DFT results

Q: What does r2SCAN give for ordered Hf0.5Ti0.5TaO4 (space group No. 10) (under 2.5 GPa pressure)?
A: The maximum first-shell Hf–neighbour separation r_max is 2.083 Å and the change in cell volume is -1.095 %.